Calculated properties

| Compound | Space group | Case | Method | Remark | Result |
|---|---|---|---|---|---|
| Nb2SSe3 | P3m1, No. 156 | - | r²SCAN-L | - | density of states within about 0.2 eV of the Fermi energy 0.974 states/eV per atom |
| NaLiTa2O6 | R3, No. 146 | ordered R3 structure with 50% unlike-atom pairs | r²SCAN+D3(BJ) | - | calculated energy band gap 2.15 eV |
| NiIn2SnO6 | R3, No. 146 | - | SevenNet-l3i5 (machine-learned potential) | - | B_0 149 GPa |
| Ga2Al2NAs3 | P-4m2, No. 115 | - | r²SCAN50 | - | calculated energy band gap 3.47 eV |
| Ba2EuSb2 | P-3m1 | - | DFT-PBEsol | - | lowest q = 0 optical phonon frequency ν_opt (minus sign if imaginary) 58.22 cm^-1 |
| KCd2Hg2As3 | R-3m, No. 166 | - | DFT-PBEsol | - | formation energy -0.13 eV/atom |
| SbGaBr6 | R-3, No. 148 | - | MS2 | doubtful: it includes the strain energy of another functional's geometry | formation energy -0.68 eV/atom |
| CrB3 | R-3m, No. 166 | - | TM | - | formation energy -0.33 eV/atom |
| Mn5PdCo6 | Cmmm, No. 65 | - | DFT-r2SCAN | - | formation energy -0.10 eV/atom |
| Xe | Fm-3m, No. 225 | pressure: 2 GPa | DFT (LDA) | - | CBM effective mass 0.32 m0 |
| MnRhCoSi | F-43m, No. 216 | -3% biaxial (001) strain at constant perpendicular cell length | DFT-HSE06 | - | density of states within about 0.2 eV of the Fermi energy 0.183 states/eV per atom; degree of spin polarisation around E_F 84.23 %; maximum local spin moment 3.671 μB |
| Mo3Rh | Pm-3n | +1.5% biaxial strain in the (110) plane | BEEF-vdW | - | volume per atom 15.8 Å^3/atom |